DFT results

* triclinic RuC4O4F6 (space group P-1): r2SCAN+rVV10 highest phonon frequency ω_max 1669 cm-1, highest zone-centre LO frequency 1669 cm-1, average phonon wavenumber 582 cm-1, Debye characteristic temperature from the first moment of the phonon spectrum 1117 K, largest gap in the phonon spectrum 226 cm-1, phonon zero-point energy EZP 108.3 meV atom⁻¹
* cubic La2Pd2O7 (space group Fd-3m): DFT-r2SCAN highest phonon frequency ω_max 592 cm-1, highest zone-centre LO frequency 587 cm-1, average phonon wavenumber 334 cm-1, Debye characteristic temperature from the first moment of the phonon spectrum 640 K, largest gap in the phonon spectrum 66 cm-1, phonon zero-point energy EZP 62.0 meV atom⁻¹
* rhombohedral Te2Se (space group R3m): r2SCAN+rVV10 highest phonon frequency ω_max 205 cm-1, highest zone-centre LO frequency 205 cm-1, average phonon wavenumber 98 cm-1, Debye characteristic temperature from the first moment of the phonon spectrum 187 K, largest gap in the phonon spectrum 0 cm-1, phonon zero-point energy EZP 18.1 meV atom⁻¹
* Bi2O3 (space group P21/c): DFT-r2SCAN highest phonon frequency ω_max 614 cm-1, highest zone-centre LO frequency 614 cm-1, average phonon wavenumber 257 cm-1, Debye characteristic temperature from the first moment of the phonon spectrum 493 K, largest gap in the phonon spectrum 0 cm-1, phonon zero-point energy EZP 47.8 meV atom⁻¹ [observed: Bi2O3 (α, P21/c): Debye temperature = 316 K]
* triclinic ZnF6 (space group P-1): r2SCAN+rVV10 highest phonon frequency ω_max 882 cm-1, highest zone-centre LO frequency 878 cm-1
* tetragonal BaSr4Fe5O15 (space group P4/mmm): r2SCAN+U (remark: may be too low, without LO-TO splitting) highest phonon frequency ω_max 539 cm-1
* monoclinic Ca7CuPt2O12 (space group C2): DFT-r2SCAN highest phonon frequency ω_max 657 cm-1, highest zone-centre LO frequency 657 cm-1, average phonon wavenumber 316 cm-1, Debye characteristic temperature from the first moment of the phonon spectrum 606 K, largest gap in the phonon spectrum 29 cm-1, phonon zero-point energy EZP 58.7 meV atom⁻¹
* trigonal silver hexacyanoferrate(III) (space group P-31m): DFT-r2SCAN highest phonon frequency ω_max 2225 cm-1, average phonon wavenumber 513 cm-1, Debye characteristic temperature from the first moment of the phonon spectrum 984 K, largest gap in the phonon spectrum 1598 cm-1, phonon zero-point energy EZP 95.4 meV atom⁻¹, gravimetric heat capacity at constant volume (298 K) 0.544 J/(g K)
* orthorhombic Sc3ZrN4 (space group Cmmm): DFT-r2SCAN highest phonon frequency ω_max 631 cm-1, average phonon wavenumber 376 cm-1, Debye characteristic temperature from the first moment of the phonon spectrum 722 K, largest gap in the phonon spectrum 0 cm-1, phonon zero-point energy EZP 70.0 meV atom⁻¹, gravimetric heat capacity at constant volume (298 K) 0.534 J/(g K)
* AgSe3I (space group Pmna): r2SCAN+rVV10 highest phonon frequency ω_max 267 cm-1, average phonon wavenumber 113 cm-1, Debye characteristic temperature from the first moment of the phonon spectrum 217 K, largest gap in the phonon spectrum 35 cm-1, phonon zero-point energy EZP 21.0 meV atom⁻¹, gravimetric heat capacity at constant volume (298 K) 0.255 J/(g K)
* monoclinic MgMnP4O12 (space group C2/c): r2SCAN+U highest phonon frequency ω_max 1377 cm-1, highest zone-centre LO frequency 1367 cm-1, average phonon wavenumber 525 cm-1, Debye characteristic temperature from the first moment of the phonon spectrum 1007 K, largest gap in the phonon spectrum 105 cm-1, phonon zero-point energy EZP 97.6 meV atom⁻¹
* orthorhombic nickel monoboride (space group Pnma): DFT-r2SCAN highest phonon frequency ω_max 792 cm-1, average phonon wavenumber 381 cm-1, Debye characteristic temperature from the first moment of the phonon spectrum 732 K, largest gap in the phonon spectrum 131 cm-1, phonon zero-point energy EZP 70.9 meV atom⁻¹, gravimetric heat capacity at constant volume (298 K) 0.533 J/(g K)
* tetragonal Mg2CdZnS4 (space group I-42m): DFT-r2SCAN highest phonon frequency ω_max 404 cm-1, highest zone-centre LO frequency 404 cm-1, average phonon wavenumber 221 cm-1, Debye characteristic temperature from the first moment of the phonon spectrum 424 K, largest gap in the phonon spectrum 17 cm-1, phonon zero-point energy EZP 41.1 meV atom⁻¹
* K2S2O7 (space group C2/c): DFT-r2SCAN highest phonon frequency ω_max 1344 cm-1, highest zone-centre LO frequency 1344 cm-1, average phonon wavenumber 463 cm-1, Debye characteristic temperature from the first moment of the phonon spectrum 887 K, largest gap in the phonon spectrum 244 cm-1, phonon zero-point energy EZP 86.0 meV atom⁻¹
* cubic Ru2CrGe (space group Fm-3m): DFT-r2SCAN (remark: may be too low, without LO-TO splitting) highest phonon frequency ω_max 340 cm-1
* rhombohedral elemental antimony: r2SCAN+rVV10 highest phonon frequency ω_max 171 cm-1, average phonon wavenumber 102 cm-1, Debye characteristic temperature from the first moment of the phonon spectrum 196 K, largest gap in the phonon spectrum 12 cm-1, phonon zero-point energy EZP 19.0 meV atom⁻¹, gravimetric heat capacity at constant volume (298 K) 0.200 J/(g K) [observed: Debye temperature = 200 K (rhombohedral, 298 K, calorimetric)]
* BiMn2O2(PO4) (space group Pnma): r2SCAN+U highest phonon frequency ω_max 1119 cm-1, average phonon wavenumber 385 cm-1, Debye characteristic temperature from the first moment of the phonon spectrum 739 K, largest gap in the phonon spectrum 321 cm-1, phonon zero-point energy EZP 71.7 meV atom⁻¹, gravimetric heat capacity at constant volume (298 K) 0.414 J/(g K)
* monoclinic Na2P2S6 (space group P21/m): DFT-r2SCAN highest phonon frequency ω_max 693 cm-1, highest zone-centre LO frequency 693 cm-1, average phonon wavenumber 245 cm-1, Debye characteristic temperature from the first moment of the phonon spectrum 470 K, largest gap in the phonon spectrum 107 cm-1, phonon zero-point energy EZP 45.6 meV atom⁻¹
* farringtonite-type MgCo2(PO4)2: r2SCAN+U highest phonon frequency ω_max 1170 cm-1, highest zone-centre LO frequency 1169 cm-1, average phonon wavenumber 475 cm-1, Debye characteristic temperature from the first moment of the phonon spectrum 911 K, largest gap in the phonon spectrum 306 cm-1, phonon zero-point energy EZP 88.3 meV atom⁻¹
* monoclinic BaMnSi2S6 (space group C2/c): DFT-r2SCAN highest phonon frequency ω_max 629 cm-1, highest zone-centre LO frequency 610 cm-1, average phonon wavenumber 240 cm-1, Debye characteristic temperature from the first moment of the phonon spectrum 461 K, largest gap in the phonon spectrum 59 cm-1, phonon zero-point energy EZP 44.7 meV atom⁻¹
* rhombohedral Ti8C5 (space group R-3m): DFT-r2SCAN highest phonon frequency ω_max 701 cm-1, average phonon wavenumber 397 cm-1, Debye characteristic temperature from the first moment of the phonon spectrum 762 K, largest gap in the phonon spectrum 93 cm-1, phonon zero-point energy EZP 73.9 meV atom⁻¹, gravimetric heat capacity at constant volume (298 K) 0.536 J/(g K)
* Ca3(SeO4)(TeO3)2 (space group P21): DFT-r2SCAN highest phonon frequency ω_max 903 cm-1, highest zone-centre LO frequency 903 cm-1, average phonon wavenumber 345 cm-1, Debye characteristic temperature from the first moment of the phonon spectrum 662 K, largest gap in the phonon spectrum 200 cm-1, phonon zero-point energy EZP 64.1 meV atom⁻¹
* monoclinic SrAg2RhF8 (space group P2/m): DFT-r2SCAN (remark: may be too low, without LO-TO splitting) highest phonon frequency ω_max 535 cm-1
* monoclinic KFeCr2O8 (space group C2/m): r2SCAN+U highest phonon frequency ω_max 1038 cm-1